Simulation summary

| crystal | symmetry | theory | CBM effective mass [mₑ] |
|---|---|---|---|
| HgCdBeTe3 | P3m1 | mTASK | 0.12 |